BaBi2Sb (space group P42/mmc) by r2SCAN, for the best-conducting or the mean polarisation → lowest plasmon energy ħω_p (highest-conductivity or averaged polarization) 9.86 eV
PdSeO4 (space group C2/c) by r2SCAN+rVV10 → enthalpy of formation -0.57 eV per atom